Calculated properties

r2SCAN ΔSCF run on amorphous InGaO_x (In/Ga = 1/2), In atom (with a share of the trapped electrons; neighbours O at 2.09, 2.12, 2.14 and 2.60 Å; nearest metal Ga at 2.54 Å; 3.17 Å from the defect) at interstitial H (charge -1; as a hydroxyl; nearest metals Ga at 2.5 Å, In at 2.7 Å, Ga at 3.1 Å, In at 3.2 Å and Ga at 3.2 Å) (remark: not checked against measurements; a learned potential made the glass; the structure isn't a minimum in HSE06; metals trap two of the electrons, and in HSE06 such forms are almost never as stable as charge +1; includes a lasting rearrangement of the glass; without the cell's charged background, about 0.2 eV higher per unit of positive charge) finished: core-electron binding energy shift ΔCEBE of In 3d from the In mean in the defect-free film = -0.38 eV
HSE06 ΔSCF on r2SCAN geometries run on amorphous InZnO_x (In/Zn = 5/1), In atom (neighbours O at 2.11, 2.15, 2.15 and 2.27 Å; H at 1.83 Å; nearest metal Zn at 3.12 Å; 1.83 Å from the defect) at an O vacancy holding one H (charge +1; as H on metal; the missing O was bonded to 3 In; nearest metals In at 2.0 Å, In at 2.3 Å, In at 2.3 Å, Zn at 3.0 Å and In at 3.4 Å) (remark: not checked against measurements; a learned potential made the glass; without the cell's charged background, about 0.2 eV higher per unit of positive charge) finished: core-electron binding energy shift ΔCEBE of In 3d from the In mean in the defect-free film = 0.37 eV